{"formula": "Cr₄Nb₂C₃", "sg": "P3̄m1", "xc": "r2SCAN", "total magnetic moment per atom [μB per atom]": 0.00}
{"formula": "rock-salt BaS", "sg": "Fm-3m", "xc": "r2SCAN", "shear modulus of elasticity [GPa]": 26, "elastic modulus [GPa]": 65}
{"formula": "LiNa₅B₆O₁₂(001) surface", "sg": "C2", "xc": "r2SCAN", "surface energy per unit area [J m-2]": 0.59}
{"formula": "WBe₃N₄", "sg": "P6₃mc", "xc": "AFQMC on cohesion (with the RPA's size correction)", "auxiliary-field QMC cohesive energy E_coh [eV/atom]": 5.79, "ratio of the correlation contribution to the total cohesive energy [%]": 42}
{"formula": "Ru3Te5", "sg": "R-3m", "xc": "r2SCAN+rVV10", "density [g/cm³]": 8.44, "energy relative to competing phases [meV per atom]": 359, "energy of cohesion [eV/atom]": 4.10, "Fermi-level density of states [per eV per atom]": 0.79}
{"formula": "ScMgNaTe₃", "sg": "R3m", "xc": "r2SCAN+rVV10", "total magnetic moment per atom [μB per atom]": 0.00}
{"formula": "SnCdSb₂", "sg": "P2₁/c", "xc": "r2SCAN+rVV10", "formation energy from the elements [eV/atom]": 0.06}
{"formula": "ordered Ge₀.₇₅Si₀.₂₅", "sg": "Pmna", "xc": "r2SCAN", "density [g/cm³]": 4.62, "energy relative to competing phases [meV per atom]": 7, "energy of cohesion [eV/atom]": 4.07}